Calculated properties

We ran HISS on tetragonal ZnIn₂Se₄ (space group P4̄2m, #111) and found that its lowest Γ-point phonon frequency excluding acoustic modes (imaginary reported as negative) is 60.30 1/cm. We ran rVV10 on hexagonal W₄VC₅ (space group P6̄m2, #187) and found that its calculated band gap is 0.00 eV. We ran mBEEF on ZnO (space group F-43m) (+2.4% uniaxial strain along [001], other dimensions held) and found that its strain energy is 2.130 meV/atom and its uniaxial stress (tension positive) is 1.458 GPa. When orthorhombic Nb₄Ni (space group Fmmm, #69) is calculated with HSE06 (remark: without LO-TO splitting), the highest optical phonon frequency at Γ is 235 1/cm. When Ba2HFI2 (space group P-4m2) (+0.8% uniaxial strain along [110]) is calculated with PBEsol, the ε(0) is 9.8. We ran r2SCAN on vacancy-ordered double perovskite Cs2SnBr6 (space group Fm-3m) and found that its lowest Γ-point phonon frequency excluding acoustic modes (imaginary reported as negative) is 32.63 1/cm, its κl,avg (300 K) is 0.326 W m⁻¹ K⁻¹ and its mean κ_lat of the monoisotopic crystal at room temperature is 0.328 W m⁻¹ K⁻¹. We ran r2SCAN on tetragonal Sc₂AgIn (space group P4/mmm, #123) (at 1 GPa) (remark: doubtful; without LO-TO splitting) and found that its highest optical phonon frequency at Γ is 218 1/cm. We ran r2SCAN on tetragonal TaNbRu₄Ni₂ (space group I4/mmm, #139) and found that its lattice constant a is 5.424 angstrom, its cell parameter along the c axis is 7.447 angstrom, its calculated density is 12.06 g/cm³ and its average nearest-neighbor distance ⟨dNN⟩ is 2.673 angstrom.